Calculated properties

bare cubic TaN(100), distorted, surface Ta atom (bonded to 5 N, and to C of the adsorbate; 0.6 Å below the adsorbate-free surface's top heavy atom; one of 2 alike) beside reacted CF (split into C (on N and Ta) and F (on Ta)), coverage 0.65 per nm²; PBEsol ΔSCF on r²SCAN+rVV10 geometries (remark: its lab check passed, but had no case like this; the thin slab distorts; the surface is metastable, as it has a lower form; the slab is probably too thin, so it may be 0.4 eV off; its calibration, in a metal, may not carry over; other products may be lower); Ta 4f7/2 BE (vs. E_F, one-point calibration to experiment) 23.79 eV